GaN, $\mathrm{Li_{Ga}}$-$\mathrm{B_{Ga}}$, charge -2, C1 symmetry, local vibrational mode: the 3rd highest of 8 found about its light atoms, in a phonon gap by DFT-r2SCAN (remark: further local modes may be missing) => angle of the mode eigenvector to the crystallographic c axis at the defect's boron atom 87 °